First-principles data

Task: estimate the DFT (r2SCAN) result for Sr5La2Pd17 (P3m1).
Answer: magnetization M 0.00 μB/atom

Task: estimate the HSEsol result for tetragonal Mg₃Hg₄Cd₈InS₁₆ (P4̄m2).
Answer: magnetization M 0.00 μB/atom

Q: What does hybrid DFT (HSE06) give for Zn2SnO4 (P4122)?
A: The magnetization M is 0.00 μB/atom.

Task: estimate the DFT (r2SCAN) result for rhombohedral Cs₃Ti₁₂N₁₆ (R3̄m).
Answer: magnetization M 0.00 μB/atom

Q: What does r²SCAN+rVV10 give for trigonal BiAuS₂ (P3₁21)?
A: The magnetization M is 0.00 μB/atom.

Task: estimate the r²SCAN+U+rVV10 result for cubic Y₂Ni₂O₇ (Fd3̄m).
Answer: magnetization M 0.00 μB/atom

Q: What does DFT (r2SCAN) give for hexagonal Zr₃Pt₂N₂ (P6₃/mmc)?
A: The magnetization M is 0.00 μB/atom.

Q: What does hybrid DFT (HSE06) give for Cs3InO3 (Cmce)?
A: The magnetization M is 0.00 μB/atom.

Q: What does r²SCAN+rVV10 give for trigonal MoB₂S₄ (P3m1)?
A: The magnetization M is 0.00 μB/atom.

Task: estimate the r²SCAN+D4 result for orthorhombic BiSbSe₃ (Pnma).
Answer: magnetization M 0.00 μB/atom

Q: What does DFT (r2SCAN) give for orthorhombic tantalum pentoxide (C222₁)?
A: The magnetization M is 0.00 μB/atom.

Q: What does DFT (r2SCAN) give for triclinic CoGa₅O₉ (P1̄)?
A: The magnetization M is 0.00 μB/atom.

Task: estimate the r²SCAN+rVV10 result for orthorhombic silica (Cmc2₁).
Answer: magnetization M 0.00 μB/atom

Q: What does DFT (r2SCAN) give for tetragonal Y₅Rh₃ (P4/mmm)?
A: The magnetization M is 0.00 μB/atom.

Q: What does DFT (r2SCAN) give for YCuZr2O6 (R-3m)?
A: The magnetization M is 0.00 μB/atom.

Q: What does hybrid DFT (HSE06) give for tetragonal AgZn₂GaO₄ (I4̄2m)?
A: The magnetization M is 0.00 μB/atom.

Q: What does DFT (r2SCAN) give for tetragonal Y₂BiSb (P4/mmm)?
A: The magnetization M is 0.00 μB/atom.

Task: estimate the DFT (r2SCAN) result for hexagonal Fe₆Ge₂P (P6̄2m).
Answer: magnetization M 1.41 μB/atom

Q: What does r²SCAN+rVV10 give for hexagonal K₂Pt₃Sb₃ (P6₃/mcm) (remark: the magnetic order is undecided)?
A: The magnetization M is 0.25 μB/atom.

Q: What does vdW-DF-cx give for SrIF (R-3m)?
A: The magnetization M is 0.00 μB/atom.

Task: estimate the DFT (r2SCAN) result for orthorhombic SrCo₂O₄ (Pnma) (remark: the magnetic order is undecided).
Answer: magnetization M 0.00 μB/atom

Q: What does DFT (r2SCAN) give for monoclinic LiAg₃Ti₂O₆ (C2/m)?
A: The magnetization M is 0.00 μB/atom.

Task: estimate the DFT (r2SCAN) result for trigonal Zr₂₁Si₆C₆N₂₂ (P3̄m1).
Answer: magnetization M 0.00 μB/atom

Q: What does DFT (r2SCAN) give for rhombohedral NaHf₂Be₃ (R3̄m)?
A: The magnetization M is 0.00 μB/atom.

Task: estimate the DFT (PBEsol) result for cubic ordered WIrIn₀.₇₅Ga₀.₂₅ (P4̄3m).
Answer: magnetization M 0.00 μB/atom

Q: What does DFT (r2SCAN) give for rhombohedral LaIr₃ (R3̄m)?
A: The magnetization M is 0.00 μB/atom.

Q: What does DFT (r2SCAN) give for rhombohedral La₂ThO₅ (R3̄m)?
A: The magnetization M is 0.00 μB/atom.

Q: What does DFT (r2SCAN) give for Zr2GeSiSbTe (Pmm2)?
A: The magnetization M is 0.00 μB/atom.

Q: What does r²SCANh give for triclinic Ag₃₁Cu(SO₄)₈Te₈ (P1)?
A: The magnetization M is 0.00 μB/atom.

Q: What does DFT (PBEsol) give for monoclinic copper(II) hydrogen sulfate (P2₁/c)?
A: The magnetization M is 0.08 μB/atom.

Q: What does r²SCAN+rVV10 give for YIrO4 (P21/c)?
A: The magnetization M is 0.00 μB/atom.

Task: estimate the DFT (PBEsol) result for Ti2Nb2C3As (P63/mmc).
Answer: magnetization M 0.00 μB/atom